[r²SCAN] interstitial H near the Si(110)/SiO2 interface, 0.3 Å from interface 1 into the Si, q = +1: bonded to 1 Si, q = -1: bonded to 1 Si (remark: one site in one model; one charge is only metastable; its rebonding leaves an atom further out short of a bond; the same calculation in HSE06 missed its lab check): energy of the +1/0 charge transition level above the valence-band maximum of silicon = 0.98 eV
[TASK] Cl-decorated N vacancy close to the interface of Si3N4 on Si(001), 0.1 angstroms inside the silicon from interface 1 (remark: one site in one model; one charge is only metastable; the defect moves or rebonds away from this site; includes a wider rearrangement of the stack; the same calculation in HSE06 missed its lab check): energy of the +2/0 charge transition level above the valence-band maximum of silicon = -0.18 eV, energy of the +1/0 charge transition level above the valence-band maximum of silicon = -0.33 eV, energy of the 0/-1 charge transition level above the valence-band maximum of silicon = 1.96 eV, energy of the 0/-2 charge transition level above the valence-band maximum of silicon = 1.68 eV